Calculated properties

crystal & space group & functional & remark & result & experiment \\
\hline
hexagonal CsCdBr$_{3}$ & - & r2SCAN+rVV10 & - & elongation of the crystal's equilibrium form 1.76; flatness of the equilibrium crystal shape 1; percentage of total facet area from the dominant form in the equilibrium morphology 62 %; surface energy weighted by Wulff facet area fractions 0.21 J/m²; energy of formation of a 5 nm nanocrystal -1.438 eV/atom; sphericity Ψ of the equilibrium particle shape 0.89 & - \\
P2 Si1 Tc3 Zr3 & P$\bar{6}$2m & DFT-r2SCAN & - & elongation of the crystal's equilibrium form 1; flatness of the equilibrium crystal shape 1.06; percentage of total facet area from the dominant form in the equilibrium morphology 64 %; surface energy weighted by Wulff facet area fractions 2.232 J/m²; energy of formation of a 5 nm nanocrystal -0.876 eV/atom; sphericity Ψ of the equilibrium particle shape 0.95 & - \\
Ni4 Ta3 & I4/mmm & DFT-r2SCAN & - & elongation of the crystal's equilibrium form 1; flatness of the equilibrium crystal shape 1.01; percentage of total facet area from the dominant form in the equilibrium morphology 37 %; surface energy weighted by Wulff facet area fractions 2.67 J/m²; energy of formation of a 5 nm nanocrystal 0.018 eV/atom; sphericity Ψ of the equilibrium particle shape 0.94 & - \\
In4Se5S & C2/m & r2SCAN+rVV10 & - & elongation of the crystal's equilibrium form 1.24; percentage of total facet area from the dominant form in the equilibrium morphology 28 %; surface energy weighted by Wulff facet area fractions 0.331 J/m²; energy of formation of a 5 nm nanocrystal -0.556 eV/atom; sphericity Ψ of the equilibrium particle shape 0.90 & - \\
C4 Hf5 Zr1 & C2/m & DFT-r2SCAN & - & elongation of the crystal's equilibrium form 1.06; flatness of the equilibrium crystal shape 1.075; percentage of total facet area from the dominant form in the equilibrium morphology 57 %; surface energy weighted by Wulff facet area fractions 1.85 J/m²; energy of formation of a 5 nm nanocrystal -0.596 eV/atom; sphericity Ψ of the equilibrium particle shape 0.83 & - \\
Li2Se2 & P-1 & r2SCAN+rVV10 & - & elongation of the crystal's equilibrium form 1.17; flatness of the equilibrium crystal shape 1.32; percentage of total facet area from the dominant form in the equilibrium morphology 35 %; surface energy weighted by Wulff facet area fractions 0.37 J/m²; energy of formation of a 5 nm nanocrystal -0.943 eV/atom; sphericity Ψ of the equilibrium particle shape 0.872 & - \\
RbTa(PO4)2 & C2/m & r2SCAN+rVV10 & - & elongation of the crystal's equilibrium form 1.09; flatness of the equilibrium crystal shape 2.763; percentage of total facet area from the dominant form in the equilibrium morphology 47 %; surface energy weighted by Wulff facet area fractions 0.61 J/m²; energy of formation of a 5 nm nanocrystal -2.610 eV/atom; sphericity Ψ of the equilibrium particle shape 0.76 & - \\
Ti3Fe & Immm & DFT-r2SCAN & - & elongation of the crystal's equilibrium form 1.01; flatness of the equilibrium crystal shape 1.09; percentage of total facet area from the dominant form in the equilibrium morphology 30 %; surface energy weighted by Wulff facet area fractions 2.11 J/m²; energy of formation of a 5 nm nanocrystal 0.169 eV/atom; sphericity Ψ of the equilibrium particle shape 0.97 & - \\
Hg1 Ti1 & P4/mmm & DFT-r2SCAN & - & elongation of the crystal's equilibrium form 1.14; flatness of the equilibrium crystal shape 1; surface energy weighted by Wulff facet area fractions 1.40 J/m²; energy of formation of a 5 nm nanocrystal 0.079 eV/atom; sphericity Ψ of the equilibrium particle shape 0.95 & - \\
Sc3Se4 & I4/mmm & DFT-r2SCAN & - & elongation of the crystal's equilibrium form 1.42; flatness of the equilibrium crystal shape 1; percentage of total facet area from the dominant form in the equilibrium morphology 71 %; surface energy weighted by Wulff facet area fractions 0.475 J/m²; energy of formation of a 5 nm nanocrystal -1.811 eV/atom; sphericity Ψ of the equilibrium particle shape 0.80 & - \\
Ti5Si2C3 & R-3m & DFT-r2SCAN & - & elongation of the crystal's equilibrium form 1.38; flatness of the equilibrium crystal shape 1; percentage of total facet area from the dominant form in the equilibrium morphology 44.9 %; surface energy weighted by Wulff facet area fractions 2.24 J/m²; energy of formation of a 5 nm nanocrystal -0.673 eV/atom; sphericity Ψ of the equilibrium particle shape 0.91 & - \\
N1 Ta1 Zr1 & P4/nmm & DFT-r2SCAN & - & elongation of the crystal's equilibrium form 1; flatness of the equilibrium crystal shape 1.13; percentage of total facet area from the dominant form in the equilibrium morphology 41 %; surface energy weighted by Wulff facet area fractions 2.076 J/m²; energy of formation of a 5 nm nanocrystal -1.014 eV/atom; sphericity Ψ of the equilibrium particle shape 0.87 & - \\
Ge3 Se1 Th4 & I4/mmm & r2SCAN+rVV10 & - & elongation of the crystal's equilibrium form 1.03; flatness of the equilibrium crystal shape 1; surface energy weighted by Wulff facet area fractions 1.10 J/m²; energy of formation of a 5 nm nanocrystal -0.906 eV/atom; sphericity Ψ of the equilibrium particle shape 0.82; relative area of the {001} form in the equilibrium morphology 29.8 % & - \\
Ag3 Au2 & C2/m & r2SCAN+rVV10 & - & elongation of the crystal's equilibrium form 1.01; flatness of the equilibrium crystal shape 1; surface energy weighted by Wulff facet area fractions 1.259 J/m²; energy of formation of a 5 nm nanocrystal 0.105 eV/atom; sphericity Ψ of the equilibrium particle shape 0.93 & - \\
Ir3 Ru5 & Pmm2 & DFT-r2SCAN & - & elongation of the crystal's equilibrium form 1.06; flatness of the equilibrium crystal shape 1.008; percentage of total facet area from the dominant form in the equilibrium morphology 36 %; surface energy weighted by Wulff facet area fractions 2.97 J/m²; energy of formation of a 5 nm nanocrystal 0.300 eV/atom; sphericity Ψ of the equilibrium particle shape 0.94 & - \\
As2 Cd1 Sn2 & R$\bar{3}$m & r2SCAN+rVV10 & - & elongation of the crystal's equilibrium form 1; flatness of the equilibrium crystal shape 1.22; percentage of total facet area from the dominant form in the equilibrium morphology 28 %; surface energy weighted by Wulff facet area fractions 0.599 J/m²; energy of formation of a 5 nm nanocrystal 0.011 eV/atom; sphericity Ψ of the equilibrium particle shape 0.94 & - \\
alpha-Al2O3 & R-3c & r2SCAN+rVV10 & - & elongation of the crystal's equilibrium form 1; flatness of the equilibrium crystal shape 1.039; percentage of total facet area from the dominant form in the equilibrium morphology 39 %; surface energy weighted by Wulff facet area fractions 2.24 J/m²; energy of formation of a 5 nm nanocrystal -3.218 eV/atom; sphericity Ψ of the equilibrium particle shape 0.95 & mean surface energy = 1 J/m² (from equilibrium with liquid nickel, sessile drop) \\
MgCdGe2As4 & I-4 & DFT-r2SCAN & - & elongation of the crystal's equilibrium form 1; flatness of the equilibrium crystal shape 1.04; percentage of total facet area from the dominant form in the equilibrium morphology 39 %; surface energy weighted by Wulff facet area fractions 0.66 J/m²; energy of formation of a 5 nm nanocrystal -0.126 eV/atom; sphericity Ψ of the equilibrium particle shape 0.95 & - \\
ZrVMo & Imma & DFT-r2SCAN & - & elongation of the crystal's equilibrium form 1.01; flatness of the equilibrium crystal shape 1.03; surface energy weighted by Wulff facet area fractions 2.44 J/m²; energy of formation of a 5 nm nanocrystal 0.225 eV/atom; sphericity Ψ of the equilibrium particle shape 0.97 & - \\
O9 Sc2 V4 & P$\bar{3}$c1 & DFT-r2SCAN & - & elongation of the crystal's equilibrium form 1; flatness of the equilibrium crystal shape 1.01; percentage of total facet area from the dominant form in the equilibrium morphology 48 %; surface energy weighted by Wulff facet area fractions 1.38 J/m²; energy of formation of a 5 nm nanocrystal -2.896 eV/atom; sphericity Ψ of the equilibrium particle shape 0.94 & - \\
Cu1 O2 Ti4 & Cmcm & DFT-r2SCAN & - & elongation of the crystal's equilibrium form 1.05; flatness of the equilibrium crystal shape 1.036; percentage of total facet area from the dominant form in the equilibrium morphology 31 %; surface energy weighted by Wulff facet area fractions 1.87 J/m²; energy of formation of a 5 nm nanocrystal -1.482 eV/atom; sphericity Ψ of the equilibrium particle shape 0.94 & - \\
Hg1 K2 Te2 & Ibam & r2SCAN+rVV10 & with most of the surface rearranged & elongation of the crystal's equilibrium form 1.005; flatness of the equilibrium crystal shape 1.15; percentage of total facet area from the dominant form in the equilibrium morphology 28 %; surface energy weighted by Wulff facet area fractions 0.26 J/m²; energy of formation of a 5 nm nanocrystal -0.806 eV/atom; sphericity Ψ of the equilibrium particle shape 0.92 & - \\
Ag2 Ba1 O2 & I4$_{1}$/amd & DFT-r2SCAN & - & elongation of the crystal's equilibrium form 1.17; flatness of the equilibrium crystal shape 1; percentage of total facet area from the dominant form in the equilibrium morphology 51 %; surface energy weighted by Wulff facet area fractions 0.64 J/m²; energy of formation of a 5 nm nanocrystal -1.180 eV/atom; sphericity Ψ of the equilibrium particle shape 0.90 & - \\
As3 Cs1 Hf2 O12 & R$\bar{3}$c & r2SCAN+rVV10 & - & elongation of the crystal's equilibrium form 1.14; flatness of the equilibrium crystal shape 1; percentage of total facet area from the dominant form in the equilibrium morphology 85 %; surface energy weighted by Wulff facet area fractions 0.86 J/m²; energy of formation of a 5 nm nanocrystal -2.227 eV/atom; sphericity Ψ of the equilibrium particle shape 0.85 & - \\